Compound & Case & Method & Remark & Result \\
\hline
Zr-for-Ni substitution at the Σ5 (310)[001] symmetric tilt grain boundary in NiAl of CsCl type & 0.78 nm² per solute atom & DFT-PBEsol & not checked against measurements & Rice-Wang strengthening energy per solute atom (positive = strengthening, negative = embrittling), solute left at its as-cleaved site 0.11 eV \\
Sn at the Cu(111)/bcc Ta(110) coincidence interface & one impurity atom per 0.78 nm², near-coincidence match of 14:10 surface cells, in-plane rotation 10.2°, misfit accommodated by straining the tantalum 3.1% and -2.7% & DFT-PBEsol & the same calculation in r2SCAN missed its lab check; an idealized interface, with no sites tried inside the Ta; the conductor would break within itself first & Rice-Wang ΔW$_{sep}$ per solute, solute retained on the cleaved Cu surface (< 0 embrittling) -0.98 eV \\